We ran LAK on rhombohedral CaSc2FeO6 (space group R-3, No. 148) and found that its largest atomic spin magnetic moment is 1.918 Bohr magnetons.
We ran revM06 on hexagonal Na3Eu3Sb2Bi (space group P-62m, No. 189) and found that its largest atomic spin magnetic moment is 6.837 Bohr magnetons.
When monoclinic Ca2MnSbO6 (space group C2/m, No. 12) (+3.6% shear strain between [001] and [010]) is calculated with GGA-PBEsol (remark: not the ground state), the largest atomic spin magnetic moment is 3.245 Bohr magnetons, the E_strained − E_unstrained is 3.864 meV/atom and the shearing stress is 2.927 GPa.
We ran HSE06 on trigonal Mn3Hg3S4Te2 (space group P3m1, No. 156) and found that its largest atomic spin magnetic moment is 4.544 Bohr magnetons.